| crystal | space group | theory | volume per atom [Å3/atom] |
|---|---|---|---|
| Ir3O5 | Pmn21 | DFT (r2SCAN) | 11.3 |
| monoclinic HgThSe4 | No. 12 | r2SCAN+rVV10 | 28.4 |
| SrTiC | P4/nmm | DFT (r2SCAN) | 26.0 |
| tetragonal MgBe3O4 | No. 121 | hybrid DFT (HSE06) | 7.9 |